crystal  space group  system  method  result
AlCo₂Ge₂(11-20) surface  P-3m1, #164  non-spin-polarized  r²SCAN  work function 4.80 eV
FO₄Tm₃  R-3m, #166  temperature: 300  r²SCAN  lattice thermal conductivity along c at 300 K by the Boltzmann equation in r2SCAN 2.59 W/(m K)